Computed values

HBr/anatase-TiO2(101) (coverage 2.6 nm⁻², clean starting surface) (1.16 nm² supercell) was studied in HSE06//r2SCAN+rVV10, where its highest occupied level of the slab's upper half (relative to vacuum) equals -7.79 eV and its lowest unoccupied level of the slab's upper half (relative to vacuum) equals -5.26 eV.

Within r2SCAN+rVV10//PBE0-D3(BJ), the gas-phase reaction Al(dmap)Cl2 → Al(CH3)Cl2 + CH3N(CH3)CH2CHO (dmap: 1-dimethylamino-2-propoxide) (remark: not checked against measurements) is found to have a reaction enthalpy at 298 K of 305.9 kJ/mol.

An O atom (neighbours Ga at 1.77 Å (which has 4 O), Ga at 1.86 Å (4 O), In at 2.10 Å (5 O); 3.3 Å from the defect) at an O vacancy (charge +2; the missing O was bonded to 1 In and 2 Ga; nearest metals Ga at 2.1 Å, In at 2.2 Å, Ga at 2.4 Å, Zn at 3.0 Å and Ga at 3.0 Å) in melt-quenched amorphous InGaZnO4 (quench rate 270 K/ps) (broadening = 1 eV, energy calibrated to expt. ZnO peak) was studied in r2SCAN with half a core hole (remark: not checked against measurements; a learned potential made the glass; includes a lasting rearrangement of the glass), where its peak cross-section of the O K-edge absorption (1st of 3 peaks) equals 1.10 Mb, its peak cross-section of the O K-edge absorption (2nd of 3 peaks) equals 1.08 Mb and its peak cross-section of the O K-edge absorption (3rd of 3 peaks) equals 0.45 Mb.

Within RPBE, V_Ti-mediated Mo_Ti diffusion in alpha-titanium in P63/mmc (path: the lowest for long-range travel) (remark: a rival form or path lies close; the same calculation in PBEsol missed its lab check) is found to have a migration volume (positive if pressure raises the barrier) of -1.6 Å³, a slope of the migration barrier with tensile biaxial strain in the (001) plane of 46 meV/%, a slope of the migration barrier with tensile strain under uniaxial stress along [100] (minimum over orientations) of 7 meV/% and a slope of the migration barrier with tensile strain under uniaxial stress along [100] (maximum over orientations) of 27 meV/%.

A C atom (in C2H7OSi; bonded to 3 H and Si; one of 2 alike) of the adsorbed product of the step O-SiMe2(NMe2)* + H2O → O-SiMe2(OH)* + HNMe2 (earlier: SiMe2(NMe2)2 binds at O-H and loses NMe2 as HNMe2) on OH-terminated α-cristobalite SiO2(101) bearing 4.9 single Si–OH groups per square nanometer (coverage 0.61 × 10¹⁴ cm⁻²) was studied in PBEsol ΔSCF on r2SCAN+rVV10 geometries (remark: not checked against measurements; the product may have lower forms), where its core-level C 1s binding-energy shift (relative to C bonded to 3 H and Si in gaseous SiMe2(NMe2)2) equals 0.32 eV.

Within binary-encounter-Bethe (BEB) theory on Hartree-Fock orbitals with an ωB97M-V threshold, gaseous MoF2Cl (name: chlorodifluoromolybdenum) (remark: not checked against measurements; Hartree-Fock's electronic state may differ from DFT's) is found to have an electron-impact ionization rate coefficient (Maxwellian electrons, kT = 2 eV) of 1.1e-16 m³/s, an electron-impact ionization rate coefficient (Maxwellian electrons, kT = 3 eV) of 1.1e-15 m³/s, an electron-impact ionization rate coefficient (Maxwellian electrons, kT = 5 eV) of 8.3e-15 m³/s and an electron-impact ionization rate coefficient (Maxwellian electrons, kT = 10 eV) of 5e-14 m³/s.

The reaction MoOCl4 → MoOCl3* + Cl* at a full inhibitor layer of (dimethylamino)trimethylsilane (bound by SiMe3(NMe2) → SiC5H14N* + ½ H2; 2.0 per nm²) on bare Mo(110) (1.54 nm² cell, gas at 10 Pa) was studied in transition-state theory on optB88-vdW//r2SCAN+rVV10 (remark: not checked against measurements; an upper limit; the inhibitors move aside, over an unknown barrier; with estimated vibrations), where its log10 of the net rate per site in s⁻¹, ignoring competing reactions (250 °C) equals 4.2, its log10 of the net rate per site in s⁻¹, ignoring competing reactions (400 °C) equals 4.1 and its log10 of the net rate per site in s⁻¹, ignoring competing reactions (550 °C) equals 4.1.

Within PBE0-D3(BJ)/SMD//B3LYP-D4 with no outer waters, the aqueous half-reaction [MoOF(OH)3]⁻ + H2O + H⁺ + e⁻ ⇌ [MoF(OH)4(H2O)]⁻ (remark: the same calculation in ωB97M-V/SMD missed its lab check; the method's mean absolute error on like measurements is 0.38 V) is found to have a standard reduction potential vs SHE of -0.81 V.

a short-circuited Mo(110)/Hf0.5Zr0.5O2(001)/Mo(110) capacitor with a polar Pca2_1 film (8 cation planes thick, ordered alloy, bcc Mo strained to fit the film, abrupt single-domain model, polarization counted from cubic fluorite, with W in place of all the outermost cations and 1 O added for each outermost cation at its top interface) was studied in spin-polarized r2SCAN+rVV10 on geometries relaxed without spin (remark: not checked against measurements), where its energy difference between the polarities (polarized up minus down) equals -0.50 J/m².

Within rev-vdW-DF2, the Pt adatom defect in free-standing monolayer InSe (remark: such values missed their lab check) is found to have a transition level above valence band (+1/0) of -0.09 eV, a transition level below conduction band (+1/0) of 1.55 eV and a transition level relative to the vacuum level (+1/0) of -6.25 eV.

one additional N atom incorporated in an amorphous TaN matrix (one supercell, highest-energy transition state of the easiest percolating path, with Ta atoms at 1.96, 2.29 and 2.36 Å, ZPE not included) was studied in RPBE on rescaled r2SCAN geometries (remark: not checked against measurements; exchange with the host's own atoms wasn't searched, and may be easier; for H in metallic glasses such barriers are mostly above the measured ones; a learned potential made the glass), where its activation energy of permeation (per atom, from N2 gas) equals 1.32 eV.

Within DD-RSH-CAM, a substitutional tin impurity at the arsenic site (Sn_As) in monoclinic diarsenic tritelluride (at the 4i position with 6 Te nearest neighbours at 2.87 Å on average) (remark: a charge may not be stable; this method missed its lab check on levels) is found to have a zero phonon line (hole capture at charge -1) of 0.38 eV, a relaxation energy (hole capture at charge -1) of 0.08 eV, an emission peak if radiative (hole capture at charge -1) of 0.30 eV and an emission width at 300 K (hole capture at charge -1) of 0.16 eV.

Within harmonic transition-state theory on RPBE//rev-vdW-DF2, the dissociation of adsorbed HCOO into adsorbed CO2 and H on Ir(211) (remark: a much lower path may exist) is found to have a log10 of the forward rate constant in s⁻¹ (200 °C) of 3.5, a log10 of the forward rate constant in s⁻¹ (300 °C) of 5.2, a log10 of the forward rate constant in s⁻¹ (400 °C) of 6.4 and a log10 of the backward rate constant in s⁻¹ (300 °C, per site at unit coverages) of 4.5.

cubic aluminium arsenide (T = 300 K, BTE-RTA) was studied in PBEsol (partly with r2SCAN force constants) + Boltzmann transport (3- and 4-phonon and isotope scattering), where its phonon frequency (below which 10% of the heat is carried) equals 0.81 THz, its phonon frequency (below which 50% of the heat is carried) equals 2.1 THz and its phonon frequency (below which 90% of the heat is carried) equals 3.7 THz.

Within r2SCAN with semicore states, an O atom (bonded to 1 Ga and 3 Zn at 1.83 to 2.32 Å) in amorphous ternary oxide containing gallium and zinc in a mole ratio of 5 to 1 (no defects, quench #1) (remark: such values missed their lab check; a learned potential made the glass; the sign means little, as η is near 1) is found to have a quadrupole coupling C_Q of ¹⁷O of 3.70 MHz.

polar orthorhombic (Pca21) ZrO2 with Ba on 3.12% of the cation sites and compensating vacancies on 1.56% of the O sites ((001) film at -2% biaxial strain, one quasi-random Zr31BaO63 cell, uniform polarization reversal with the polar and spacer layers swapping roles) was studied in r2SCAN meta-GGA (remark: the same calculation in r2SCAN+rVV10 missed its lab check; real films switch at far lower fields), where its intrinsic coercive field from the path's steepest slope (forward) equals 10.8 MV/cm and its intrinsic coercive field from the path's steepest slope (backward) equals 7.9 MV/cm.

Within PBEsol on r2SCAN+rVV10 geometries, Ruddlesden-Popper Sr2ZrO4 ((001) film at +2% biaxial strain, space group P42/ncm, the ideal Ruddlesden-Popper cell's axes a ≤ b) (remark: not checked against measurements) is found to have a mean Born effective charge of O along a of -2.62 e, a mean Born effective charge of O along b of -2.62 e and a mean Born effective charge of O along c of -2.56 e.

Within r2SCAN-D4//ωB97X-D3(BJ), the gas-phase dissociative ionization e⁻ + AlH(OSiMe3) → Al(OSiMe3) + H⁺ + 2 e⁻ (remark: not checked against measurements) is found to have a thermochemical threshold energy at 0 K of 15.28 eV.

An O atom (neighbours Ga at 1.77 Å (which has 3 O), Zn at 1.96 Å (4 O), Zn at 2.02 Å (4 O); 1.86 Å from the defect) at an O vacancy (charge +2; the missing O was bonded to 1 Ga and 2 Zn; nearest metals Zn at 2.0 Å, Ga at 2.0 Å, Zn at 2.5 Å, Zn at 3.2 Å and Ga at 3.2 Å) in amorphous ternary oxide containing gallium and zinc in a mole ratio of 1 to 5 was studied in r2SCAN meta-GGA (remark: such values missed their lab check; a learned potential made the glass), where its quadrupole coupling C_Q of ¹⁷O equals 5.10 MHz and its field-gradient asymmetry η equals 0.49.

the surface vacancy V_Al on Al-terminated Al3V(101) (D0_22 structure) (bulk-truncated surface, most stable termination) was studied in r2SCAN meta-GGA (remark: not checked against measurements; a lower form of the defect may exist; uses lower magnetic states in which it wasn't relaxed; this ideal face wouldn't be stable in equilibrium), where its Vineyard attempt frequency (across [010]) equals 21 THz and its magnitude of the saddle's imaginary frequency (across [010]) equals 3.1 THz.

a neutral Sb atom interacting with a neutral Ba atom in vacuum (lowest electronic state identified) was studied in scalar-relativistic r2SCAN, where its energy of the next electron configuration found above the lowest (1.2 Å apart) equals 0.94 eV, its energy of the next electron configuration found above the lowest (1.3 Å apart) equals 0.91 eV, its energy of the next electron configuration found above the lowest (1.4 Å apart) equals 0.59 eV, its energy of the next electron configuration found above the lowest (1.5 Å apart) equals 0.21 eV, its energy of the next electron configuration found above the lowest (1.6 Å apart) equals 0.13 eV and its energy of the next electron configuration found above the lowest (1.8 Å apart) equals 0.61 eV.

An O atom (neighbours Zn at 1.95 Å (which has 4 O), In at 2.09 Å (6 O), In at 2.20 Å (6 O)) in amorphous In-Ga-Zn oxide (In:Ga:Zn = 2:1:2) (defect-free, quenched sample 3, 1 eV broadening, energy scale calibrated to ZnO's measured peak) was studied in LAK with a full core hole on r2SCAN geometries (remark: not checked against measurements; a learned potential made the glass), where its peak cross-section of the O K-edge absorption (1st of 4 peaks) equals 0.96 Mb, its peak cross-section of the O K-edge absorption (2nd of 4 peaks) equals 0.73 Mb, its peak cross-section of the O K-edge absorption (3rd of 4 peaks) equals 0.56 Mb and its peak cross-section of the O K-edge absorption (4th of 4 peaks) equals 0.65 Mb.

A Cl atom (in ClTi; bonded to Ti) of the adsorbed product of the step TiCl2* → TiCl* + Cl* (earlier: TiCl4 dissociates at its bond to Cl, then the fragment gives Cl to the face) on uncovered (0001) face of ruthenium (coverage 0.99 × 10¹⁴ cm⁻²) was studied in r2SCAN ΔSCF on r2SCAN+rVV10 geometries (remark: not checked against measurements; the product may have lower forms), where its initial-state part of the Cl 2p3/2 shift (relative to Cl bonded to Ti in gaseous TiCl4, after adding the adsorbate-free surface's work function) equals -1.26 eV.

wurtzite Al0.75Sc0.25N with 12.5% B on the cation sublattice (stress-free, Al30Sc12B6N48 SQS supercell, one configuration) was studied in DFT (PBEsol) (remark: the same calculation in r2SCAN+rVV10 missed its lab check), where its electromechanical coupling kt² equals 24.6 %.

Mg on Sn's site in rutile SnO2 in P42/mnm (charge -1, spin 1/2, about Cs symmetry, nucleus: Sn with 6 O at 1.99 to 2.17 Å, 2.17 Å from the atom with the most spin) was studied in PBEsol on HSE06 geometries (remark: the isotropic part lacks core polarization), where its isotropic ¹¹⁹Sn hyperfine coupling a equals 152 MHz and its axial ¹¹⁹Sn hyperfine coupling b (A∥ = a + 2b) equals 3.84 MHz.

Zr migration by the vacancy mechanism in Rh in Fm-3m (path: the lowest for long-range travel, on Rh's site, paired with a vacancy of Rh) was studied in r2SCAN meta-GGA, where its migration barrier equals 1.93 eV.

platinum replacing one host atom in the outermost plane of the aluminum (111) surface was studied in rev-vdW-DF2, where its height of Pt above the clean surface's top atoms equals -0.34 Å, its displacement of Pt from the lattice site equals 0.34 Å, its distance from Pt to the nearest Al equals 2.59 Å, its Bader charge of Pt equals -2.60 e and its largest displacement of a host atom equals 0.12 Å.

Interstitial Cr in Pb2ZrTiO6 in R3m (with the pure elements as reservoirs) was studied in rev-vdW-DF2 with HSE06 band edges (remark: a lower state may be missing; not checked against measurements), where its formation energy with Fermi level in mid gap equals 0.34 eV and its most stable charge with Fermi level in mid gap equals 2 e.

Within r2SCAN on r2SCAN+rVV10 geometries, reacted W(CO)6 (turned into C6H2NO6W (with NH2 from the slab, on Si)) on β-Si3N4(0001) with 6.0 NH2 and 6.0 NH per nm² (coverage 0.67 per nm²) (remark: other products may be lower) is found to have a shift of the vacuum level by the adsorbate (relative to the adsorbate-free surface) of 1.32 eV.

Within HSE06 + Boltzmann transport with a constant mean free path, ScRuP in P-62m (structure optimized with r2SCAN) (remark: not checked against measurements) is found to have a transverse orbital magnetoresistance Δρ/ρ (averaged over three axes, with field times mean free path at 100 T nm) of 0.51 %, a transverse orbital magnetoresistance Δρ/ρ (averaged over three axes, with field times mean free path at 1000 T nm) of 33 %, a longitudinal orbital magnetoresistance Δρ/ρ (averaged over three axes, with field times mean free path at 100 T nm) of 0.47 % and a longitudinal orbital magnetoresistance Δρ/ρ (averaged over three axes, with field times mean free path at 1000 T nm) of 25 %.

Within r2SCAN-D4/SMD//B3LYP-D4, Si–O bond scission in Si(CH3)2F–OSiH3 (low-k SiCOH cluster model) by HF together with H3O⁺ in water (3 additional explicit water molecules, 1 M preassociated etchant, direct pathway without adduct formation) (remark: this method missed its lab check; a lower path may exist) is found to have a Gibbs energy barrier at 25 °C (largest rise from the reactants or any minimum reached first) of 87.3 kJ/mol and a log10 of the Eyring rate per bond in s⁻¹ (25 °C, 1 mol/L of preassociated etchant) of -2.5.

the reaction chd* → cyclo[CH2CHCHCHCHCH]* + H* on Si-terminated C49-TiSi2(021) (axes a < c < b) (chd: 1,3-cyclohexadiene) was studied in r2SCAN+rVV10//rev-vdW-DF2 (remark: the same calculation in rev-vdW-DF2 missed its lab check), where its activation barrier from the adsorbed reactant equals 1.06 eV and its energy of the transition state relative to the gas-phase reactant equals -0.52 eV.